Simulation summary

orthorhombic GdRhAl [No. 62]; DFT-PBE; formation enthalpy -0.9 eV per atom
Cs2ThBr6 [Fm-3m]; HSEsol; formation enthalpy -2.0 eV per atom
AgCuFe2Te4 [I-42m]; DFT-r2SCAN; formation enthalpy -0.1 eV per atom
tetragonal K<sub>2</sub>OsO<sub>2</sub>Cl<sub>4</sub> [No. 139]; r2SCAN+rVV10; formation enthalpy -1.5 eV per atom